Calculated properties

BEEF-vdW run on LiYbPb, (11-20) thin film, thickness of about 10 Å, with substitution of the outermost Li by Au (remark: doubtful) finished: density of states within about 0.2 eV of the Fermi level = 0.555 states/eV per atom
optPBE-vdW run on MnNi2Al3 (P4/mmm, tetragonal) finished: density of states within about 0.2 eV of the Fermi level = 0.440 states/eV per atom, spin polarisation near the Fermi level = -18.04 %, largest spin moment on one atom = 2.030 μB
DFT-r2SCAN run on HfNb2WN4 (P-6m2), (11-20) surface, 7.4 Å film finished: density of states within about 0.2 eV of the Fermi level = 0.382 states/eV per atom
HISS run on CoNiCu3 (R3m), (11-20) surface, 5.0 Å film finished: density of states within about 0.2 eV of the Fermi level = 0.217 states/eV per atom, spin polarisation near the Fermi level = -7.50 %, largest spin moment on one atom = 2.010 μB
HISS run on AgTeSe4 (P2/c, monoclinic), (010)-oriented surface, 7.9 Å thick layer finished: density of states within about 0.2 eV of the Fermi level = 0.270 states/eV per atom
HISS run on MnFe2Ni (I4/mmm, tetragonal), (100)-oriented surface, 3.5 Å thick layer finished: density of states within about 0.2 eV of the Fermi level = 0.296 states/eV per atom, spin polarisation near the Fermi level = 34.59 %, largest spin moment on one atom = 4.341 μB
DFT-PBEsol run on YCuAs2 (I4/mmm, tetragonal), (100)-oriented surface, 9.6 Å thick layer finished: density of states within about 0.2 eV of the Fermi level = 0.308 states/eV per atom
DFT (LDA) run on V2MoCr (P4/mmm, tetragonal) finished: density of states within about 0.2 eV of the Fermi level = 0.801 states/eV per atom, mean Fermi velocity = 5.003 10⁵ m/s
DFT-r2SCAN run on Cu7GaSi2 (I4/mmm, tetragonal), (100)-oriented surface, 7.9 Å thick layer finished: density of states within about 0.2 eV of the Fermi level = 0.332 states/eV per atom
SG4 run on Sc6ZnAl5 (Cmmm, orthorhombic), (010)-oriented surface, 7.1 Å thick layer finished: density of states within about 0.2 eV of the Fermi level = 0.981 states/eV per atom
v2-sregTM run on W3Si4 (I4/mmm, tetragonal) finished: density of states within about 0.2 eV of the Fermi level = 0.172 states/eV per atom
DFT-r2SCAN run on Mg2YAu2 (I4/mmm), (100) surface, 4.0 Å film finished: density of states within about 0.2 eV of the Fermi level = 0.798 states/eV per atom
DFT-r2SCAN run on Ti2MoAu (Fm-3m, cubic), (110)-oriented surface, 4.5 Å thick layer finished: density of states within about 0.2 eV of the Fermi level = 0.977 states/eV per atom
DFT-PBEsol run on Sc6PtSe5 (C2/m, monoclinic), (010)-oriented surface, 11.5 Å thick layer finished: density of states within about 0.2 eV of the Fermi level = 0.477 states/eV per atom
r²SCAN+SOC run on YZrP2 (R-3m), (11-20) surface, 13.3 Å film finished: density of states within about 0.2 eV of the Fermi level = 0.436 states/eV per atom
DFT-HSE06 run on TaMoO4 (Cmmm, orthorhombic), (100)-oriented surface, 10.4 Å thick layer finished: density of states within about 0.2 eV of the Fermi level = 0.285 states/eV per atom